Computed values

Q: What does ωB97M-V/SMD//B3LYP-D4 give for the aqueous oxidation of the Si-H bond of SiH(SiH3)2-H (a cluster model of silicon) by HO2⁻ (2 further explicit waters, etchant at 1 mol/L, multistep oxidation) (remark: this method missed its lab check; probably too high, as this functional overestimates saddles with a long O-O bond)?
A: The effective activation Gibbs energy at 25 °C (maximum rise above the lowest preceding minimum, reactants included) is 87.5 kJ/mol, the log10 of the reaction rate per bond in 1/s from the Eyring equation at 25 °C with 1 M etchant is -2.5 and the Eyring log(k_2/M⁻¹ s⁻¹) per bond at 25 °C and infinite dilution is -2.5.

Q: What does ωB97M-V/C-PCM//B3LYP-D4 give for the aqueous oxidation of the Si-P bond of SiH2(OH)-PH2 (a cluster model of phosphorus-doped silicon) by H2O2 with NH3 (3 further explicit waters, etchant at 1 mol/L, its parts already together, multistep oxidation) (remark: this method missed its lab check)?
A: The effective activation Gibbs energy at 25 °C (maximum rise above the lowest preceding minimum, reactants included) is 56.4 kJ/mol and the base-10 logarithm of the per-bond Eyring rate in s⁻¹ at 25 °C and a pre-associated etchant concentration of 1 mol L⁻¹ is 2.9.

Task: estimate the r2SCAN-D4/SMD//B3LYP-D4 result for the aqueous cleavage of the Si-C bond of Si(OH)F2-CH2SiH3 (a cluster model of SiC or SiCO) by HF with H3O⁺ (3 extra explicit H2O, [preassociated etchant] = 1 M, associative alternative to the lowest-energy path found) (remark: this method missed its lab check).
Answer: effective activation Gibbs energy at 25 °C (maximum rise above the lowest preceding minimum, reactants included) 141.5 kJ/mol

Task: estimate the LC-ωPBE-D3(BJ)/SMD//B3LYP-D4 result for the aqueous oxidation of the Si-H bond of SiH(GeH3)2-H (a cluster model of SiGe) by H2SO5 (3 further explicit waters, etchant at 1 mol/L, its parts already together, one-step oxidation) (remark: this method missed its lab check; B3LYP-D4 and ωB97M-V disagree, so the saddle may be misplaced).
Answer: effective activation Gibbs energy at 25 °C (maximum rise above the lowest preceding minimum, reactants included) 152.2 kJ/mol and base-10 logarithm of the per-bond Eyring rate in s⁻¹ at 25 °C and a pre-associated etchant concentration of 1 mol L⁻¹ -13.9

Task: estimate the ωB97M-V/SMD//B3LYP-D4 result for the oxidation of Si(OH)-H at its Si-H bond, on an edge of an H-capped ten-atom cage cluster of silicon mimicking the (100) face, by H₂O₂ with NH₃ in aqueous solution (3 extra waters included explicitly, relative to the preassociated etchant at 1 M, multistep oxidation path) (remark: this method missed its lab check; probably too high, as this functional overestimates saddles with a long O-O bond).
Answer: effective activation Gibbs energy at 25 °C (maximum rise above the lowest preceding minimum, reactants included) 82.2 kJ/mol and base-10 logarithm of the per-bond Eyring rate in s⁻¹ at 25 °C and a pre-associated etchant concentration of 1 mol L⁻¹ -1.6

Q: What does LC-ωPBE-D3(BJ)/SMD//B3LYP-D4 give for NH₃-mediated Si–Ge bond hydrolysis in SiH₂(OH)–GeH₃ (SiGe cluster model) in water (extra explicit waters: 3, etchant: 1 M, mechanism: associative) (remark: this method missed its lab check; ωB97M-V's barriers for Ge and SiGe are far above those from measured etch rates)?
A: The effective activation Gibbs energy at 25 °C (maximum rise above the lowest preceding minimum, reactants included) is 59.1 kJ/mol and the log10 of the reaction rate per bond in 1/s from the Eyring equation at 25 °C with 1 M etchant is 2.4.

Task: estimate the ωB97M-V/SMD//B3LYP-D4 result for acid hydrolysis of the Ge–O bond in the GeO cluster model Ge(OH)-OGeOH by aqueous H₃O⁺ (extra explicit waters: 3, etchant: 1 M, mechanism: associative, path: alternative to the lowest found) (remark: this method missed its lab check).
Answer: effective activation Gibbs energy at 25 °C (maximum rise above the lowest preceding minimum, reactants included) 29.4 kJ/mol

Q: What does r2SCAN-D4/SMD//B3LYP-D4 give for water attack on cluster-modeled SiO₂ (Si(OH)₂F-OSi(OH)₃) with Si-O bond rupture in aqueous solution (microsolvated with 1 extra H2O, in neat H2O, associative (via adduct)) (remark: this method missed its lab check)?
A: The effective activation Gibbs energy at 25 °C (maximum rise above the lowest preceding minimum, reactants included) is 68.4 kJ/mol and the log10(k_Eyring/s⁻¹) per bond at 25 °C in pure water is 0.8.

Q: What does r2SCAN-D4/SMD//B3LYP-D4 give for aqueous-phase silicon–nitrogen bond scission by two HF in silicon nitride modeled as the Si(NH₂)F₂-N(SiH₃)₂ cluster (3 extra explicit H2O, [preassociated etchant] = 1 M, associative alternative to the lowest-energy path found) (remark: this method missed its lab check; rough, as a constrained structure stands in for a saddle; ωB97M-V's Si-N barriers are far below those from measured etch rates)?
A: The effective activation Gibbs energy at 25 °C (maximum rise above the lowest preceding minimum, reactants included) is 36.4 kJ/mol.

Task: estimate the r2SCAN-D4/SMD//B3LYP-D4 result for Ge-O bond breaking by HF₂⁻(aq) in GeO modeled as a Ge(OH)-OGeOH cluster (extra explicit waters: 3, etchant: 1 M, mechanism: associative, path: alternative to the lowest found) (remark: this method missed its lab check; rough, as a constrained structure stands in for a saddle).
Answer: effective activation Gibbs energy at 25 °C (maximum rise above the lowest preceding minimum, reactants included) 63.8 kJ/mol

Q: What does ωB97M-V/SMD//B3LYP-D4 give for H₂O₂ oxidation of the Si–H bond of the Si model cluster Si(SiH₃)₃–H in water (3 additional explicit water molecules, 1 M etchant, single-step oxidation) (remark: this method missed its lab check)?
A: The effective activation Gibbs energy at 25 °C (maximum rise above the lowest preceding minimum, reactants included) is 147.4 kJ/mol, the log10 of the reaction rate per bond in 1/s from the Eyring equation at 25 °C with 1 M etchant is -13.0 and the Eyring log(k_2/M⁻¹ s⁻¹) per bond at 25 °C and infinite dilution is -13.0.

Q: What does r2SCAN-D4/SMD//B3LYP-D4 give for the aqueous cleavage of the Si-C bond of SiF3-CH=CH2 (a cluster model of a low-k film, as made or after a plasma) by water (3 further explicit waters, in pure water, an alternative to the lowest path found, associative path) (remark: this method missed its lab check)?
A: The effective activation Gibbs energy at 25 °C (maximum rise above the lowest preceding minimum, reactants included) is 96.8 kJ/mol.

Q: What does LC-ωPBE-D3(BJ)/SMD//B3LYP-D4 give for the aqueous cleavage of the Si-N bond of Si(OSiH3)2(NH2)-NHSiH3 (a cluster model of silicon oxynitride) by water (helped by NH3) (3 further explicit waters, etchant at 1 mol/L, associative path) (remark: this method missed its lab check; probably overstates the barrier, as another protonated group would leave first; ωB97M-V's Si-N barriers are far below those from measured etch rates)?
A: The effective activation Gibbs energy at 25 °C (maximum rise above the lowest preceding minimum, reactants included) is 44.0 kJ/mol and the log10 of the reaction rate per bond in 1/s from the Eyring equation at 25 °C with 1 M etchant is 5.1.

Task: estimate the DLPNO-CCSD(T)/CBS//B3LYP-D4 plus ωB97M-V/SMD solvation result for the aqueous cleavage of the Si-O bond of Si(OCH3)2(CH=CH2)-OCH3 by acid hydrolysis with H3O⁺ (extra explicit waters: 3, etchant: 1 M, mechanism: associative, path: alternative to the lowest found) (remark: this method missed its lab check; probably too high, as the hydronium must stay beside the bond).
Answer: effective activation Gibbs energy at 25 °C (maximum rise above the lowest preceding minimum, reactants included) 80.9 kJ/mol

Q: What does LC-ωPBE-D3(BJ)/SMD//B3LYP-D4 give for the aqueous cleavage of the Al-As bond of Al(OH)2(H2O)-AsH2 (a cluster model of AlAs) by H3PO4 (3 further explicit waters, etchant at 1 mol/L, an alternative to the lowest path found, direct path with no adduct) (remark: this method missed its lab check; the metal has fewer neighbors than in many solids, so may react far more easily than its film; the metal may hold too few waters; ωB97M-V's barriers on metals are below measured ones)?
A: The effective activation Gibbs energy at 25 °C (maximum rise above the lowest preceding minimum, reactants included) is 33.4 kJ/mol.

Task: estimate the ωB97M-V/C-PCM//B3LYP-D4 result for aqueous-phase Si–O bond scission by HF + H₃O⁺ in the SiGe model cluster SiH₂(GeH₃)-OH (associative reaction path, 1 M etchant as a preformed complex, 3 added explicit waters) (remark: this method missed its lab check).
Answer: effective activation Gibbs energy at 25 °C (maximum rise above the lowest preceding minimum, reactants included) 53.1 kJ/mol and base-10 logarithm of the per-bond Eyring rate in s⁻¹ at 25 °C and a pre-associated etchant concentration of 1 mol L⁻¹ 3.5

Q: What does ωB97M-V/C-PCM//B3LYP-D4 give for aqueous-phase Si–N bond scission by HF + H₃O⁺ in the SiCN model cluster SiF₃-NHSi(CH₃)₃ (associative reaction path, 1 M etchant as a preformed complex, 3 added explicit waters) (remark: this method missed its lab check; another path, with a much lower barrier, may be taken instead; ωB97M-V's Si-N barriers are far below those from measured etch rates)?
A: The overall free-energy barrier ΔG‡ (25 °C, largest climb from the reactants or any earlier minimum, even an off-pathway one) is 68.8 kJ/mol and the base-10 logarithm of the per-bond Eyring rate in s⁻¹ at 25 °C and a pre-associated etchant concentration of 1 mol L⁻¹ is 0.7.

Q: What does PBE0-D3(BJ)/SMD//B3LYP-D4 give for acid-hydrolytic Si-H bond rupture in the SiH₂(GeH₃)-H cluster of SiGe with H₃O⁺ in water (3 additional explicit water molecules, 1 M etchant, direct pathway without adduct formation) (remark: this method missed its lab check; probably too high, as the hydronium must stay beside the bond)?
A: The effective activation Gibbs energy at 25 °C (maximum rise above the lowest preceding minimum, reactants included) is 126.0 kJ/mol and the log10 of the reaction rate per bond in 1/s from the Eyring equation at 25 °C with 1 M etchant is -9.3.

Task: estimate the ωB97M-V/SMD//B3LYP-D4 result for the aqueous cleavage of the Si-Si bond of SiF2-Si on an edge of a ten-atom cage cut from silicon and capped with H, as on a (100) face (a cluster model of silicon) by acid hydrolysis with H3O⁺ (3 further explicit waters, etchant at 1 mol/L, a second alternative to the lowest path found, direct path with no adduct) (remark: this method missed its lab check; probably too high, as the hydronium must stay beside the bond).
Answer: effective activation Gibbs energy at 25 °C (maximum rise above the lowest preceding minimum, reactants included) 135.3 kJ/mol

Q: What does PBE0-D3(BJ)/SMD//B3LYP-D4 give for HO₂⁻ cleavage of the Si–N bond in Si(NH₂)(OH)₂–NHSiH₃ (Si3N4 cluster model) in aqueous solution, without O–O bond scission (extra explicit waters: 3, etchant: 1 M, mechanism: associative, path: alternative to the lowest found) (remark: this method missed its lab check; ωB97M-V's Si-N barriers are far below those from measured etch rates)?
A: The effective activation Gibbs energy at 25 °C (maximum rise above the lowest preceding minimum, reactants included) is 54.1 kJ/mol.

Task: estimate the r2SCAN-D4/SMD//B3LYP-D4 result for Si–Ge bond cleavage in Si(GeH₃)(OH)₂-GeH₃ (a cluster model of SiGe) by HF in aqueous solution (extra explicit waters: 4, etchant: 1 M, mechanism: associative) (remark: this method missed its lab check; ωB97M-V's barriers for Ge and SiGe are far above those from measured etch rates).
Answer: effective activation Gibbs energy at 25 °C (maximum rise above the lowest preceding minimum, reactants included) 44.7 kJ/mol and log10 of the reaction rate per bond in 1/s from the Eyring equation at 25 °C with 1 M etchant 5.0

Task: estimate the LC-ωPBE-D3(BJ)/SMD//B3LYP-D4 result for the combined HF and H₃O⁺ cleavage of the Si-O bond of Si(CH₂Cl)(CH₃)₂-OSiH₃, a cluster model of a silylated oxide or low-k film, in water (direct mechanism with no adduct intermediate, 3 additional explicit waters, preformed etchant complex at 1 mol/L) (remark: this method missed its lab check).
Answer: effective activation Gibbs energy at 25 °C (maximum rise above the lowest preceding minimum, reactants included) 85.9 kJ/mol and base-10 logarithm of the per-bond Eyring rate in s⁻¹ at 25 °C and a pre-associated etchant concentration of 1 mol L⁻¹ -2.3

Task: estimate the DLPNO-CCSD(T)/CBS//B3LYP-D4 plus ωB97M-V/SMD solvation result for hydrolytic Si–N scission by the acid H₃O⁺(aq) in a Si(OH)₃-NHSiH₃ cluster representing silicon nitride (extra explicit waters: 2, etchant: 1 M, mechanism: associative) (remark: this method missed its lab check; ωB97M-V's Si-N barriers are far below those from measured etch rates).
Answer: effective activation Gibbs energy at 25 °C (maximum rise above the lowest preceding minimum, reactants included) 38.3 kJ/mol and log10 of the reaction rate per bond in 1/s from the Eyring equation at 25 °C with 1 M etchant 6.1

Q: What does r2SCAN-D4/SMD//B3LYP-D4 give for Hf–N bond cleavage in Hf(OH)₃-NHHf(OH)₃ (a cluster model of an oxidized hafnium nitride surface) by H₃PO₄ in aqueous solution (3 added explicit waters, c(etchant) = 1 mol/L, via initial addition of the new group to the metal) (remark: this method missed its lab check; another path, with a much lower barrier, may be taken instead; rough, as its top isn't a saddle; the metal has fewer neighbors than in many solids, so may react far more easily than its film; the metal may hold too few waters; ωB97M-V's barriers on metals are below measured ones; forms with a further bridge, which can be much lower, were left out)?
A: The effective activation Gibbs energy at 25 °C (maximum rise above the lowest preceding minimum, reactants included) is 59.1 kJ/mol and the log10 of the reaction rate per bond in 1/s from the Eyring equation at 25 °C with 1 M etchant is 2.4.

Q: What does LC-ωPBE-D3(BJ)/SMD//B3LYP-D4 give for the GaCl₂(H₂O)-SbH₂ + Br₂ reaction in water (Ga–Sb bond oxidation, cluster model of GaSb) (stepwise oxidative pathway, 1 M etchant, 3 added explicit waters) (remark: this method missed its lab check; a deeper minimum may come first, from which it would be higher; rough, as its top isn't a saddle; the metal has fewer neighbors than in many solids, so may react far more easily than its film; the metal may hold too few waters; ωB97M-V's barriers on metals are below measured ones)?
A: The effective activation Gibbs energy at 25 °C (maximum rise above the lowest preceding minimum, reactants included) is 15.8 kJ/mol and the log10 of the reaction rate per bond in 1/s from the Eyring equation at 25 °C with 1 M etchant is 10.0.

Task: estimate the ωB97M-V/SMD//B3LYP-D4 result for the aqueous cleavage of the Si-O bond of Si(CH2OH)(OH)2-OSiH3 (a cluster model of a low-k film or a silane's monolayer) by acid hydrolysis with H3O⁺ (3 further explicit waters, etchant at 1 mol/L, associative path) (remark: this method missed its lab check; probably too high, as the hydronium must stay beside the bond).
Answer: effective activation Gibbs energy at 25 °C (maximum rise above the lowest preceding minimum, reactants included) 79.9 kJ/mol, log10 of the reaction rate per bond in 1/s from the Eyring equation at 25 °C with 1 M etchant -1.2 and Eyring log(k_2/M⁻¹ s⁻¹) per bond at 25 °C and infinite dilution -1.2

Q: What does ωB97M-V/C-PCM//B3LYP-D4 give for Si–N bond cleavage by H₃PO₄ together with H₃O⁺ in the silicon nitride cluster model Si(OH)₃-NHSi(OH)₃ in aqueous solution (associative reaction path, 1 M etchant as a preformed complex, 3 added explicit waters) (remark: this method missed its lab check; ωB97M-V's Si-N barriers are far below those from measured etch rates)?
A: The effective activation Gibbs energy at 25 °C (maximum rise above the lowest preceding minimum, reactants included) is 54.3 kJ/mol and the base-10 logarithm of the per-bond Eyring rate in s⁻¹ at 25 °C and a pre-associated etchant concentration of 1 mol L⁻¹ is 3.3.

Task: estimate the LC-ωPBE-D3(BJ)/SMD//B3LYP-D4 result for Ti–N bond cleavage in Ti(OH)₃-NH₂ (a cluster model of an oxidized titanium nitride surface) by HF in aqueous solution (3 added explicit waters, c(etchant) = 1 mol/L, via initial addition of the new group to the metal) (remark: this method missed its lab check; the metal has fewer neighbors than in many solids, so may react far more easily than its film; the metal may hold too few waters; ωB97M-V's barriers on metals are below measured ones).
Answer: effective activation Gibbs energy at 25 °C (maximum rise above the lowest preceding minimum, reactants included) 32.8 kJ/mol and log10 of the reaction rate per bond in 1/s from the Eyring equation at 25 °C with 1 M etchant 7.0

Q: What does PBE0-D3(BJ)/SMD//B3LYP-D4 give for the aqueous cleavage of the Si-O bond of SiH3-OH by OH⁻ (3 further explicit waters, etchant at 1 mol/L, associative path) (remark: this method missed its lab check)?
A: The effective activation Gibbs energy at 25 °C (maximum rise above the lowest preceding minimum, reactants included) is 53.0 kJ/mol and the log10 of the reaction rate per bond in 1/s from the Eyring equation at 25 °C with 1 M etchant is 3.5.

Task: estimate the LC-ωPBE-D3(BJ)/SMD//B3LYP-D4 result for Si–Sb bond rupture of SiF₃–SbH₂, a Si:Sb cluster model, by water-solvated OH⁻ (extra explicit waters: 3, etchant: 1 M, mechanism: associative) (remark: this method missed its lab check).
Answer: effective activation Gibbs energy at 25 °C (maximum rise above the lowest preceding minimum, reactants included) 44.1 kJ/mol and log10 of the reaction rate per bond in 1/s from the Eyring equation at 25 °C with 1 M etchant 5.1

Q: What does PBE0-D3(BJ)/SMD//B3LYP-D4 give for the aqueous oxidation of the Ge-H bond of Ge(SiH3)(OH)2-H (a cluster model of SiGe) by H2O2 (3 further explicit waters, etchant at 1 mol/L, an alternative to the lowest path found, one-step oxidation) (remark: this method missed its lab check; ωB97M-V's barriers for Ge and SiGe are far above those from measured etch rates)?
A: The effective activation Gibbs energy at 25 °C (maximum rise above the lowest preceding minimum, reactants included) is 124.4 kJ/mol.

Task: estimate the ωB97M-V/C-PCM//B3LYP-D4 result for the Zn(OH)(H₂O)₂-SeH + Br₂ reaction in water (Zn–Se bond oxidation, cluster model of ZnSe) (stepwise oxidative pathway, 1 M etchant, 3 added explicit waters) (remark: this method missed its lab check; the metal has fewer neighbors than in many solids, so may react far more easily than its film; the metal may hold too few waters; ωB97M-V's barriers on metals are below measured ones).
Answer: effective activation Gibbs energy at 25 °C (maximum rise above the lowest preceding minimum, reactants included) 3.1 kJ/mol and log10 of the reaction rate per bond in 1/s from the Eyring equation at 25 °C with 1 M etchant 12.3